Computed values

| Crystal | Space group | Case | Functional | Remark | Result |
|---|---|---|---|---|---|
| tetragonal Mg<sub>7</sub>Rb<sub>2</sub>Te<sub>8</sub> | P-4m2 | - | HSE | - | computed least direct gap 2.58 eV |
| monoclinic TaGaYBaN<sub>3</sub> | P2<sub>1</sub>/m | - | GGA-PBEsol | - | energy of formation -1.24 eV/atom |
| (311)-oriented cubic InZrCo<sub>2</sub> surface | Fm-3m | - | r²SCAN | - | work function 3.95 eV |
| orthorhombic Al<sub>3</sub>BC | Pnma | - | HSE | - | computed band gap 1.01 eV |
| (100)-oriented cubic sodium molybdate surface | - | - | r²SCAN | may be polar | surface energy 1.38 J/m2 |
| triclinic Hf<sub>4</sub>Lu<sub>2</sub>BaS<sub>12</sub> | P-1 | - | r²SCAN+rVV10 | - | bulk modulus 40 GPa |
| rhombohedral YI<sub>3</sub> (yttrium(III) iodide) | R-3 | - | the study of doping limits (r²SCAN+rVV10, against HSE06's band edges) | - | p-type doping limit above the valence-band top 0.02 eV |
| HfSn2O4 | P42/mbc | - | r²SCAN+rVV10 | - | volume 16.9 Å³/atom |
| rhombohedral Bi<sub>3</sub>Ba<sub>7</sub>KSe<sub>3</sub> | R3 | - | r²SCAN+rVV10 | - | net moment 0.00 μB/atom |
| orthorhombic Al<sub>2</sub>GeO<sub>4</sub> | Ama2 | - | HSE | - | computed band gap 5.32 eV |
| tetragonal Fe<sub>42</sub>WGe<sub>13</sub>As<sub>2</sub> | I4mm | - | r²SCAN | the magnetic order is undecided | net moment 1.87 μB/atom |
| Li2Ba4Si4O12Te | I-42m | - | r²SCAN | - | density 3.82 g/cm³; energy above competing phases 36 meV/atom; cohesive energy 5.86 eV/atom |
| tetragonal VBeLi<sub>5</sub>SiO<sub>8</sub> | P-42m | point defect v<sub>O</sub><sup>0</sup> | r²SCAN | - | change of the net moment by a vacancy 0.00 μB |
| NaB3CN2 | Cmcm | Be on B's site | derived from HSE06, and from the study of a defect (r²SCAN, against HSE06's band edges, with one trapped carrier's self-interaction removed) | - | distance of the dopant's acceptor level from the nearer band edge 0.43 eV |
| BaVO2(PO4) | P21/c | (010) surface | r²SCAN | - | surface energy 0.57 J/m2 |
| monoclinic V<sub>4</sub>S<sub>5</sub> | C2/m | - | r²SCAN | - | bulk modulus 73 GPa |